Simulation summary

clean Si(100)-p(2×2) surface with asymmetric dimers, Ga atom (bonded to Si of the surface) of reacted GaCl3 (split into Ga (on Si) and 3 × Cl (on Si)), adsorbed at a surface density of 0.85 × 10¹⁴ per cm² by r2SCAN+rVV10 (remark: other products may be lower) -> adsorbate–surface Ga–Si bond length 2.67 angstrom, perpendicular height above the outermost heavy atom of the adsorbate-free substrate 2.4 angstrom